DFT results

[r²SCAN+rVV10] NaSb (P21/c): compression modulus = 24 GPa
[r²SCAN] MgTi4Mn2 (I4/mmm): compression modulus = 78 GPa
[r²SCAN] SrTiIrO6 (P312): compression modulus = 104 GPa
[r²SCAN] Ca2TaCrC2N2 (P63/mmc): compression modulus = 179 GPa
[r²SCAN] SmMnAlGe (Cmcm): compression modulus = 80 GPa
[r²SCAN] Al2W3N6 (Cm): compression modulus = 302 GPa
[r²SCAN] NaFeS2 (I-42d): compression modulus = 38 GPa
[r²SCAN+U] LiCuZnCrO4 (P2/m): compression modulus = 146 GPa
[r²SCAN] TiW2Mn (F-43m): compression modulus = 178 GPa
[r²SCAN+U] CsMgCrF6 (Imma): compression modulus = 60 GPa
[r²SCAN] magnesium silicofluoride (P-31c): compression modulus = 79 GPa
[r²SCAN] CdAl2GeP4 (I-4): compression modulus = 83 GPa
[r²SCAN] ZnAl2SnAs4 (I-42m): compression modulus = 69 GPa
[r²SCAN+U] La2NiMnO6 (P21/m): compression modulus = 161 GPa
[r²SCAN] Ba3Mn4Cd2As4 (I4/mmm): compression modulus = 42 GPa
[r²SCAN] Mn2Ir3Al2 (I4/mmm): compression modulus = 190 GPa